{"compound": "Ru2PdPtSi2 (ruthenium palladium platinum silicide)", "space_group": "P-6m2", "method": "PBE", "mean atomic volume [Å³ per atom]": 13.9}
{"compound": "Ir-Al compound IrAl5", "space_group": "C2/m", "method": "PBE", "density of states N(E) averaged over approximately EF ± 0.2 eV [states/eV per atom]": 0.332}
{"compound": "wurtzite CdSe", "space_group": "P6_3mc", "method": "HSE06", "theoretical smallest valence-to-conduction band gap at the same k-point [eV]": 1.573, "experiment": "band gap 1.74 eV (hexagonal)"}
{"compound": "SnC (tin carbide)", "space_group": "P6_3mc", "method": "r²SCAN", "theoretical electronic band gap [eV]": 1.07}